free-standing HfO2 slab (parent phase: tetragonal P42/nmc, orientation: (101), cation layers: 6), indexed to lattice parameters 3.6, 3.6 and 5.2 Å, clean slab, each 45 Å² surface cell containing 1 O vacancy and 2 Gd on outermost-layer Hf sites
functional: one-shot HSE06 on r2SCAN+rVV10 orbitals and geometries
remark: the same calculation in r2SCAN+rVV10 missed its lab check; the doped film is only metastable; the doped film is only metastable with the dopants in the middle
E_seg relative to the slab center (negative favors segregation): -0.725 eV per Gd

free-standing ZrO2 slab (parent phase: tetragonal P42/nmc, orientation: (101), cation layers: 6), indexed to lattice parameters 3.6, 3.6 and 5.2 Å, clean slab, each 45 Å² surface cell containing 1 O vacancy and 2 Gd on outermost-layer Zr sites
functional: r2SCAN+rVV10
remark: this method missed its lab check; the doped film is only metastable with the dopants in the middle
E_seg relative to the slab center (negative favors segregation): -0.582 eV per Gd